{"formula": "missing oxygen atom with 2 added fluorine atoms near the interface of o-Hf0.5Zr0.5O2(100) on a-SiO2", "case": "a-SiO2 side of interface 1, d = 1.9 Å", "xc": "HISS", "remark": "one site in one model; the defect moves or rebonds away from this site; a nearby site is lower; a lower state of another sort isn't counted; not checked against measurements", "binding energy (positive if bound) relative to 2 free F atoms (Fermi level at the VBM of orthorhombic Hf0.5Zr0.5O2) [eV]": 3.26}